Crystal	Space group	Method	Result
C$_{4}$H$_{12}$AlLi	No. 14	r²SCAN+rVV10	hole eff. mass (7° from a) 19 mₑ; m$_{h}$* along b 23 mₑ; m$_{h}$* (7° from c*) 26 mₑ
TlUO$_{3}$F	No. 11	r²SCAN	energy above the ground-state hull 0.0 meV/atom; crystal binding energy relative to isolated atoms 5.67 eV/atom; density ρ 8.49 g/cm^3; SOC-corrected formation energy -2.833 eV/atom
KYCu$_{2}$Sb$_{2}$	No. 164	r²SCAN+rVV10	unscreened Drude plasma energy 2.21 eV; lowest unscreened intraband plasma energy over electric-field directions 0.24 eV; lowest volume plasmon energy E$_{p}$ 0.74 eV; photon-energy span of the clear window above the plasmon 0.32 eV; solar absorptance at zero transmittance 61 %; luminous transmittance of a 10 nm thick film 36 %
Sc2Hf3Fe2	C2/m	r²SCAN	E$_{form}$ 0.00 eV/atom
Nb$_{2}$Pt$_{9}$Al	No. 123	r²SCAN	interband part of Im ε(ω) at a photon energy of 0.5 eV 35; interband part of Im ε(ω) at a photon energy of 0.75 eV 32; interband part of Im ε(ω) at a photon energy of 1 eV 47; interband part of Im ε(ω) at a photon energy of 1.25 eV 36; interband part of Im ε(ω) at a photon energy of 1.5 eV 29; interband part of Im ε(ω) at a photon energy of 2 eV 32
HfNbCr	No. 74	r²SCAN	elastic stiffness constant C$_{44}$ 49.2 GPa; elastic stiffness constant C$_{55}$ 40.0 GPa; elastic stiffness constant C$_{66}$ 58.3 GPa
Ti$_{5}$Co$_{6}$In	No. 65	r²SCAN	net spin moment 0.42 μ_B/atom
HoCr$_{2}$Si$_{2}$	No. 139	r²SCAN	closest Si–Si contact distance 2.37 Å; closest Cr–Si contact distance 2.47 Å; closest Ho–Si contact distance 3.04 Å
Sc$_{3}$ZrPd$_{4}$	No. 166	r²SCAN	E$_{form}$ -0.82 eV/atom
CsRb$_{2}$IrF$_{6}$	No. 59	r²SCAN	occupation n_2p per F atom 5.7; F 2p-band center vs. VBM (occupied states) -4.78 eV
Cs$_{2}$PbMgBr$_{6}$	No. 225	r²SCAN + SOC	spin splitting ΔE$_{VB}$ 0.00 meV; valence-band spin-splitting coefficient α 0.00 eV Å; energy separation of the spin-split conduction bands 0.00 meV; conduction-band spin-splitting constant α 0.00 eV Å
KCaAlTe3	Cmcm	r²SCAN+rVV10	energy above the ground-state hull 35 meV/atom; crystal binding energy relative to isolated atoms 3.64 eV/atom; density ρ 3.97 g/cm^3; SOC-corrected formation energy -1.234 eV/atom
Rb2NiCl7	C2/c	r²SCAN+U+rVV10	net spin moment 0.10 μ_B/atom
InVSbF6	P3	r²SCAN+U+rVV10 shifted to the HSE06 gap	photon energy at which the direct absorption coefficient reaches 1 μm⁻¹ 3.00 eV; calculated blueshift of the absorption onset from the bandgap 0.30 eV; photon energy at which the direct absorption coefficient reaches 10 μm⁻¹ 4.38 eV; absorption coefficient at 589 nm from direct transitions 0.00 per μm; ideal PCE at 0.5 μm absorber thickness (direct transitions only) 4.3 %
IrInH$_{6}$	No. 5	r²SCAN+rVV10	E$_{form}$ -0.09 eV/atom
RbGdP$_{2}$Se$_{6}$	No. 4	r²SCAN+rVV10	mean atomic volume 27.4 Å3/atom